{"compound": "bixbyite In2O3", "space_group": "Ia-3", "system": "Mo on In's site, C2-symmetric In site, charge +2, 1 unpaired electron", "method": "GGA-PBEsol", "remark": "the force constants are rough; sensitive to a small gap between the defect's levels", "Mo–O stretching force constant for the 2 nearest O neighbors [eV/Å²]": 10.9, "Mo–O stretching force constant for the 3rd to 4th nearest O atoms [eV/Å²]": 10.1, "bond-stretching force constant k between Mo and its 5th through 6th closest O atoms [eV/Å²]": 1.8}